HSE06 gives MgHg₃Se₂Te₂ (space group No. 156) (pressurized to 8 GPa) a calculated lowest direct band-gap energy E_dir of 0.264 eV.